Simulation summary

Cs2RbAsF6 [Fm-3m], +1.6% uniaxial strain along [110], other dimensions held
functional: HSE
frequency of the lowest Γ-point optical mode (negative values denote imaginary frequencies): -84.38 cm-1

monoclinic aluminum phosphate [P21], under biaxial strain of -2.4% in the (001) plane
functional: HISS
frequency of the lowest Γ-point optical mode (negative values denote imaginary frequencies): 46.29 cm-1

tetragonal RuIn3 [P42/mnm]
functional: PET-MAD-S 1.6 (machine-learned potential)
frequency of the lowest Γ-point optical mode (negative values denote imaginary frequencies): 56.56 cm-1

tetragonal La4Ru4Si3Ge [I4mm]
functional: GGA-PBEsol
frequency of the lowest Γ-point optical mode (negative values denote imaginary frequencies): 85.42 cm-1

tetragonal CaMgZn2Cd [I-4m2]
functional: r²SCAN
frequency of the lowest Γ-point optical mode (negative values denote imaginary frequencies): 94.96 cm-1

rhombohedral Mg2Zn3S4Te [R3m], +1.5% biaxial strain parallel to (0001), zero out-of-plane strain
functional: GGA-PBEsol
frequency of the lowest Γ-point optical mode (negative values denote imaginary frequencies): 27.82 cm-1

WSnO4 [Pnna], +1.5% biaxial strain in the (100) plane
functional: GGA-PBEsol
frequency of the lowest Γ-point optical mode (negative values denote imaginary frequencies): 21.20 cm-1

tetragonal Ga7As6Bi [I-4m2]
functional: GGA-PBEsol
frequency of the lowest Γ-point optical mode (negative values denote imaginary frequencies): 28.30 cm-1
average lattice thermal conductivity at room temperature: 10.81 W/(m·K)
in-plane (⊥ c) lattice thermal conductivity at room temperature: 13.62 W/(m·K)
mean phonon thermal conductivity κph at room temperature, excluding phonon-isotope scattering: 10.94 W/(m·K)

Zr8Co2NiPd [P422]
functional: r²SCAN
frequency of the lowest Γ-point optical mode (negative values denote imaginary frequencies): 75.36 cm-1

monoclinic GaCl2Br [C2/m]
functional: LDA
frequency of the lowest Γ-point optical mode (negative values denote imaginary frequencies): 31.40 cm-1

tetragonal ordered ZnS0.75Se0.25 [I4/mmm]
functional: r²SCAN
frequency of the lowest Γ-point optical mode (negative values denote imaginary frequencies): -25.65 cm-1

orthorhombic Au3Ag [Pmm2], pressure: 1.5 GPa
functional: HSE
frequency of the lowest Γ-point optical mode (negative values denote imaginary frequencies): 47.76 cm-1